Compound & Space group & Case & Theory & Electron mobility from full matrix elements [cm²/(V s)] \\
\hline
Cd₃AsI₃ & Pm, #6 & carriers: electrons & full matrix elements in PBEsol, on HSE06's bands & 280 \\